Formula	Space group	Theory	Remark	Result	lab value
YNi4Cd	F-43m	PET-OMat-S (machine-learned potential)	-	average volume per atom 14 Å³/atom	-
Ta7Cr	I4/mmm	DFT-r2SCAN	-	elastic constant C33 280.8 GPa; elastic constant C44 55.86 GPa; νH 0.373; speed of sound (longitudinal, polycrystalline) 4.196 km/s; transverse acoustic velocity vT in polycrystalline form 1.890 km/s; Debye temperature from elastic constants 245.6 K	-
YPt2B2C	I4/mmm	DFT-HSE06	-	calculated energy gap 0.0 eV	band gap 0 eV (LuNi2B2C type, a metal, no gap)
AuRhO2	P63/mmc	DFT-r2SCAN	-	average volume per atom 13 Å³/atom	-
Mg4CdSnS6 (magnesium cadmium tin sulfide)	No. 10	MACE-MPA-0 (machine-learned potential)	without LO-TO splitting	maximum zone-center phonon frequency (no LO-TO splitting) 360 cm-1	-
CrCo2Ge	P4/mmm	MS-B86bl	-	total magnetic moment per atom 1.0 Bohr magnetons per atom	-
Ba2Zn2As2O	I4/mmm	MACE-MPA-0 (machine-learned potential)	without LO-TO splitting	maximum zone-center phonon frequency (no LO-TO splitting) 288 cm-1	-
BaCu2InSe3S	No. 8	TASK	-	electronic density of states near the Fermi level (within about 0.2 eV) 0.392 states/eV per atom	-
NbPt3	P21/m	DFT-PBEsol	-	electronic density of states near the Fermi level (within about 0.4 eV) 0.521 states/eV per atom	-
Ta-Ir-Fe compound Ta2Ir5Fe	No. 38	DFT-PBEsol	-	ΔHf -0.6 eV/atom	-
eitelite Na2MgC2O6	-	rSCAN	-	effective mass of electrons 1.22 m_e	-
AgNa2Cl3 (silver sodium chloride)	No. 164	DFT-PBEsol	-	harmonic average of the effective mass of holes over crystal directions 1.669 m_e; shear modulus (VRH average) 12.14 GPa; VRH Young's modulus 32.49 GPa; elastic constant C11 50.66 GPa; elastic constant C12 25.52 GPa	-
Ti-Pt-Ag compound TiPt3Ag2	No. 65	PET-OMAD-S (machine-learned potential)	without LO-TO splitting	maximum zone-center phonon frequency (no LO-TO splitting) 235 cm-1	-
Ca-Pd-Au-Cd compound Ca2PdAu3Cd2	No. 156	DFT-PBEsol	-	incompressibility 81 GPa	-
BaPd2S4 (barium palladium sulfide)	No. 11	PBE0-1/3	-	calculated lowest direct bandgap 3.311 eV	-
Nb-Zn-In compound Nb3ZnIn2	No. 123	DFT-PBEsol	-	crystallographic density Dx 8.943 g/cm^3; mean NN distance 2.838 Å; lattice parameter a 2.903 Å; unit-cell edge length c 12.64 Å; Nb-site bond length averaged over the 12 nearest neighbours 2.930 Å	-